Computed values

| Formula | Space group | Case | Functional | Result |
|---|---|---|---|---|
| BaPbF6 | R-3 | - | DFT (r2SCAN) | V_zz(Ba) 5.92 ×10²¹ V/m²; EFG asymmetry (Ba) 0.00; absolute value of the nuclear quadrupole coupling constant of barium 33.8 MHz; highest zero-field quadrupole resonance frequency of the Ba nuclei 16.9 MHz; V_zz(Pb) -14.7 ×10²¹ V/m²; EFG asymmetry (Pb) 0.00 |
| In4Sn4Bi3 | P-1 | - | r²SCAN+rVV10 | mean Bader effective charge Q_B of In 0.13 e; mean Bader effective charge Q_B of Sn -0.02 e; mean Bader effective charge Q_B of Bi -0.15 e |
| Gd2CoSi2 | C2/m | - | DFT (r2SCAN) | d ln M/d ln V 0.31; bulk modulus B 88.0 GPa |
| GdYbCd2 | Fm-3m | 155Gd Mössbauer spectrum | DFT (r2SCAN) | δ(Gd) relative to the SmPd3 source 0.30 mm/s; gadolinium nuclear quadrupole coupling e²Qq 0.37 mm/s; V_zz(Gd) 0.84 ×10²¹ V/m²; EFG asymmetry (Gd) 0.00 |